Simulation summary

Cu3FeGaRh3O9 in P3m1 was studied in r2SCAN+U+rVV10, where its density equals 6.62 g/cm³ and its energy above competing phases equals 44 meV/atom.
Within r2SCAN+rVV10, RhIr2S5 in P-1 is found to have a density of 8.56 g/cm³, a cohesive energy of 5.00 eV/atom and a states at Fermi level of 0.363 per eV per atom.
AlB₂Fe₂ in Cmmm was studied in DFT-PBEsol, where its density equals 6.00 g/cm³, its energy above competing phases equals 4 meV/atom and its states at Fermi level equals 0.52 per eV per atom.
Within DFT-r2SCAN, CuF₇SrZn in Pnma is found to have a density of 4.65 g/cm³, an energy above competing phases of -8 meV/atom and a cohesive energy of 4.05 eV/atom.